DFT results

a-In–Ga–Zn–O with cation ratio In:Ga:Zn = 1:3:6, Zn atom (bonded to 4 O; 3.75 Å from the defect) at an O vacancy (charge 0; the missing O was bonded to 1 In and 2 Zn; nearest metals Zn at 1.6 Å, Zn at 1.7 Å, In at 1.9 Å, Zn at 3.0 Å and Zn at 3.0 Å); r²SCAN (remark: not checked against measurements; a learned potential made the glass; with the core hole its sign may differ); Zn 1s binding energy shift in the initial-state approximation, relative to the Zn mean in the pristine film -0.06 eV; Zn 1s binding energy shift without final-state effects, relative to the same atom in the absence of the defect 0.07 eV